First-principles data

With r2SCAN, we obtain for rhombohedral MgPbSSe (No. 160) a hole mass (harmonic mean over directions) of 0.317 m_e, a shear modulus (Hill average) of 33.23 GPa, a Young's modulus (Hill average) of 84.59 GPa, an elastic constant C11 of 99.28 GPa and an elastic constant C12 of 40.22 GPa.
With r2SCAN, we obtain for monoclinic Ca2WO5 (No. 5) (remark: doubtful) a hole mass (harmonic mean over directions) of 2.430 m_e.
Calculations on monoclinic Mg2Cd3ZnO6 (No. 5) with PBEsol (remark: doubtful) yield a hole mass (harmonic mean over directions) of 1.305 m_e.
With r2SCAN+D3(BJ), we obtain for triclinic Si3GeS4Se4 (No. 1) (remark: doubtful) a hole mass (harmonic mean over directions) of 1.896 m_e.
Calculations on rhombohedral Mg3Zn4S5Se2 (No. 160) with LMBJ yield a hole mass (harmonic mean over directions) of 0.901 m_e.
With r2SCAN, we obtain for K2GeBr4 (C2/m) a hole mass (harmonic mean over directions) of 1.109 m_e.
With PBEsol, we obtain for CsLaMo2O8 (P-3m1) (remark: doubtful) a hole mass (harmonic mean over directions) of 3.783 m_e.
With r2SCAN, we obtain for InScGe2O7 (C2) a hole mass (harmonic mean over directions) of 1.588 m_e.